DFT results

Task: estimate the DFT (PBEsol) result for Be₃Hg₃SeTe₅ [P3m1].
Answer: G_H 20.61 GPa, Hill-averaged Young's modulus 54.28 GPa, elastic modulus C11 70.89 GPa, elastic modulus C12 33.11 GPa, elastic modulus C13 32.66 GPa and elastic modulus C33 114.9 GPa

Task: estimate the DFT (LDA) result for Ca2CdO3 [C2/m] (remark: doubtful: it includes the strain energy of another functional's geometry).
Answer: energy difference ΔE with respect to the Immm ordered configuration 1.363 meV per atom

Q: What does HSEsol give for the lanthanum manganese oxide LaMn₃O₄ [Pm-3n] (remark: without LO-TO splitting)?
A: The highest-frequency Γ mode without LO–TO splitting is 463 cm-1.

Task: estimate the HSE06+D3(BJ) result for the tin oxide SnO [Pmn2₁] (-1.5% biaxial strain in the (100) plane, other dimensions held).
Answer: CBM effective mass 0.28 mₑ